Simulation summary

trigonal lanthanum lutetium oxide (LaLuO3) [P3m1], +1.6% uniaxial deformation along [0001], cell otherwise fixed by AM05 => strain energy E_s 1.547 meV atom⁻¹, uniaxial stress σ (positive in tension) 2.252 GPa
monoclinic indium aluminum nitride (In3AlN4) [Pm], -2.25% [010] uniaxial strain by GFN1-xTB (tight binding) => strain energy E_s 2.571 meV atom⁻¹, uniaxial stress σ (positive in tension) -2.138 GPa
tetragonal magnesium mercury telluride (MgHg4Te5) [I-4m2], +2.25% shear, axes [110] and [001] by PET-MAD-S 1.6 (machine-learned potential) => strain energy E_s 0.877 meV atom⁻¹, shear stress σ_s 0.379 GPa
rhombohedral Ba2PCl [R-3m], +3% [1-100] uniaxial strain by PET-OMat-S (machine-learned potential) => strain energy E_s 4.361 meV atom⁻¹, uniaxial stress σ (positive in tension) 1.314 GPa
RuNiAl2 [P4/mmm], +4.5% shear strain between [100] and [001] by MACE-MPA-0 (machine-learned potential) => strain energy E_s 8.219 meV atom⁻¹, shear stress σ_s 4.531 GPa
zinc telluride (ZnTe), +2.4% equibiaxial strain in (001), other strain components zero by SevenNet-0 (machine-learned potential) => strain energy E_s 9.305 meV atom⁻¹, avg. in-plane stress (+ = tension) 2.002 GPa
tetragonal AuIn intermetallic [P4/mmm], +1% [001] uniaxial strain by MACE-MPA-0 (machine-learned potential) => strain energy E_s 0.067 meV atom⁻¹, uniaxial stress σ (positive in tension) 0.091 GPa
cubic cesium thallium chloride (CsTlCl3) [Fm-3m], -1% [110] uniaxial strain by LDA => strain energy E_s 0.133 meV atom⁻¹, uniaxial stress σ (positive in tension) -0.130 GPa
zirconium tin sulfide (ZrSnS4), 2D form, +1% in-plane uniaxial strain perpendicular to the shortest lattice vector by MACE-MPA-0 (machine-learned potential) => strain energy E_s 0.756 meV atom⁻¹, 2D uniaxial stress σ (positive in tension) 0.596 N/m
cubic calcium boride (CaB6) [Pm-3m], -2.25% uniaxial deformation along [001], cell otherwise fixed by MACE-MPA-0+D3(BJ) (machine-learned potential) => strain energy E_s 5.908 meV atom⁻¹, uniaxial stress σ (positive in tension) -8.757 GPa
monoclinic Hf3CN2 [P2/m], (100)-plane biaxial strain: +3% by r2SCAN (remark: doubtful) => strain energy E_s 36.74 meV atom⁻¹
Zn2Al5 [C2/m], -1.5% biaxial strain in the (001) plane by MACE-MPA-0 (machine-learned potential) => strain energy E_s 2.084 meV atom⁻¹, avg. in-plane stress (+ = tension) -1.391 GPa
orthorhombic Si3C2Ge [Imm2], -3% equibiaxial strain in (001), other strain components zero by r2SCAN (remark: doubtful) => strain energy E_s 28.53 meV atom⁻¹
rhombohedral tin hafnium nitride (SnHf5N8) [R-3m], (0001)-plane biaxial strain: -3% by PBE (remark: doubtful) => strain energy E_s 31.03 meV atom⁻¹
InGa2Al3P6 [Cm], -1.6% uniaxial strain along [001] by SevenNet-l3i5 (machine-learned potential) => strain energy E_s 1.196 meV atom⁻¹, uniaxial stress σ (positive in tension) -1.087 GPa
TiO2(B) [C2/m], +1.5% uniaxial deformation along [010], cell otherwise fixed by GFN1-xTB (tight binding) => strain energy E_s 1.683 meV atom⁻¹, uniaxial stress σ (positive in tension) 3.331 GPa
tetragonal hafnium zirconium oxide (Hf2Zr3O10) [I4/mmm], (001)-plane biaxial strain: +3% by PBE (remark: doubtful) => strain energy E_s 34.30 meV atom⁻¹
sillimanite (Al2SiO5) [Pnma], (100)-plane biaxial strain: +1.6% by MACE-MPA-0 (machine-learned potential) => strain energy E_s 5.062 meV atom⁻¹, avg. in-plane stress (+ = tension) 4.658 GPa
trigonal AlBN2 [P3m1], (0001)-plane biaxial strain: +4.5% by PET-MAD-S 1.6 (machine-learned potential) => strain energy E_s 53.79 meV atom⁻¹, avg. in-plane stress (+ = tension) 20.85 GPa
tetragonal Sr2Pb2ZrSnTi2O12 [I4mm], (110)-plane biaxial strain: -3% by CHGNet 0.3.0 (machine-learned potential) => strain energy E_s 18.41 meV atom⁻¹, avg. in-plane stress (+ = tension) -8.002 GPa
rhombohedral B6P [R-3m], +1% [0001] uniaxial strain by PBE => strain energy E_s 1.014 meV atom⁻¹, uniaxial stress σ (positive in tension) 3.816 GPa
orthorhombic lead hafnium oxide (PbHfO3) [Amm2], (100)-plane biaxial strain: +1.2% by MACE-MPA-0 (machine-learned potential) => strain energy E_s 3.390 meV atom⁻¹, avg. in-plane stress (+ = tension) 2.978 GPa
monoclinic zirconium titanium oxide (ZrTi3O8) [P2/m], (010)-plane biaxial strain: -2% by SevenNet-l3i5+D3(BJ) (machine-learned potential) => strain energy E_s 9.392 meV atom⁻¹, avg. in-plane stress (+ = tension) -6.855 GPa
trigonal Ga6P5As [P3m1], (0001)-plane biaxial strain: -1% by PBE => strain energy E_s 2.465 meV atom⁻¹, avg. in-plane stress (+ = tension) -1.861 GPa
orthorhombic In5P2Sb3 [Imm2], +2% [010] uniaxial strain by r2SCAN => strain energy E_s 2.665 meV atom⁻¹, uniaxial stress σ (positive in tension) 1.356 GPa
galena (PbS) [Fm-3m], +0.75% biaxial strain in the (001) plane by MACE-MPA-0 (machine-learned potential) => strain energy E_s 1.161 meV atom⁻¹, avg. in-plane stress (+ = tension) 0.890 GPa
MnFeNi2 [I-4m2], +1.5% uniaxial strain along [100], other dimensions held by PET-OMat-S (machine-learned potential) (remark: not the ground state) => strain energy E_s 1.214 meV atom⁻¹, uniaxial stress σ (positive in tension) 2.079 GPa
tetragonal Fe5Co4Pd intermetallic [P4/mmm], (001)-plane biaxial strain: +1% by EAM (force field) (remark: doubtful: it relaxed to a cell whose proportions differ from the given one's by over 8%) => strain energy E_s 0.812 meV atom⁻¹, avg. in-plane stress (+ = tension) 1.154 GPa
tetragonal mercury zinc sulfide (HgZn3S4) [P-4m2], +2.4% equibiaxial strain in (001), other strain components zero by PBEsol => strain energy E_s 10.98 meV atom⁻¹, avg. in-plane stress (+ = tension) 3.382 GPa
InGa5N6 [P31m], +2% biaxial strain in the (10-10) plane, other dimensions held by GFN1-xTB (tight binding) => strain energy E_s 7.497 meV atom⁻¹, avg. in-plane stress (+ = tension) 4.210 GPa
InGaN2 [P3m1], -1.5% biaxial strain in the (11-20) plane by PBEsol => strain energy E_s 5.625 meV atom⁻¹, avg. in-plane stress (+ = tension) -4.351 GPa
monoclinic Pb2SSe [P2/m], (010)-plane biaxial strain: -1% by PET-MAD-S 1.6 (machine-learned potential) => strain energy E_s 1.530 meV atom⁻¹, avg. in-plane stress (+ = tension) -0.898 GPa